{"compound": "InP (indium(III) phosphide)", "space_group": "F-43m", "system": "pulled along [100] under a steady isostatic pressure of 8 GPa, otherwise free to deform, stress and strain zeroed after pressurization", "method": "r2SCAN", "strain enthalpy (at 1% tensile strain) [meV/atom]": 0.4, "strain enthalpy (at 2.5% tensile strain) [meV/atom]": 2.7, "strain enthalpy (at 5% tensile strain) [meV/atom]": 11.2, "strain enthalpy (at 7.5% tensile strain) [meV/atom]": 26.0, "strain enthalpy (at 10% tensile strain) [meV/atom]": 47.7, "strain enthalpy (at 12.5% tensile strain) [meV/atom]": 76.7}
{"compound": "Mo (molybdenum)", "space_group": "Im-3m", "system": "[-1-11] shear on (112) at fixed hydrostatic p = 4 GPa, other σij relaxed, σ and ε taken with respect to the unsheared state at p", "method": "r2SCAN", "strain enthalpy (at 1.4% shear strain) [meV/atom]": 1.3, "strain enthalpy (at 3.5% shear strain) [meV/atom]": 8.4, "strain enthalpy (at 7% shear strain) [meV/atom]": 33.5, "strain enthalpy (at 10.5% shear strain) [meV/atom]": 73.5, "strain enthalpy (at 14% shear strain) [meV/atom]": 125.4, "strain enthalpy (at 17.5% shear strain) [meV/atom]": 183.9}
{"compound": "GaN (gallium(III) nitride)", "space_group": "P6_3mc", "system": "wurtzite, [0001] tension at a fixed hydrostatic pressure of 4 GPa, other stress components relaxed, stress and strain relative to the hydrostatic state", "method": "r2SCAN", "strain enthalpy (at 1% tensile strain) [meV/atom]": 1.2, "strain enthalpy (at 2.5% tensile strain) [meV/atom]": 8.0, "strain enthalpy (at 5% tensile strain) [meV/atom]": 31.8, "strain enthalpy (at 7.5% tensile strain) [meV/atom]": 70.3, "strain enthalpy (at 10% tensile strain) [meV/atom]": 121.2, "strain enthalpy (at 12.5% tensile strain) [meV/atom]": 181.9}
{"compound": "C", "space_group": "Fd-3m", "system": "under a constant hydrostatic tension of 2 GPa, in tension along [100], other stresses relaxed, stress and strain counted from the hydrostatic state", "method": "r2SCAN", "strain enthalpy (at 30% tensile strain) [meV/atom]": 1317.8, "strain enthalpy (at 32.5% tensile strain) [meV/atom]": 1504.8, "strain enthalpy (at 35% tensile strain) [meV/atom]": 1696.8, "strain enthalpy (at 37.5% tensile strain) [meV/atom]": 1892.3, "strain enthalpy (at 40% tensile strain) [meV/atom]": 2089.3, "strain enthalpy (at 42.5% tensile strain) [meV/atom]": 2285.4}